hybrid DFT (HSE06) run on orthorhombic Na3LiP2O7 [C222_1], (110) face, terminated by Na over O (out of LiO), Li (out of LiO), O and NaPO, from the bulk band edges finished: ionization energy = 6.77 eV
DFT (r2SCAN) run on tetragonal Ag2GaBSe4 [I-4], (110) face, terminated by Se over AgGa, from the bulk band edges finished: ionization energy = 5.56 eV
DFT (r2SCAN) run on SrBON [P21/c], (011) surface, ending in SrN over SrO, from the bulk band edges finished: ionization energy = 3.79 eV
DFT (r2SCAN) run on monoclinic DyP5 [P2_1/m], (10-1) face, terminated by 2 P over DyP2, from the bulk band edges (remark: 4f levels left out) finished: ionization energy = 5.61 eV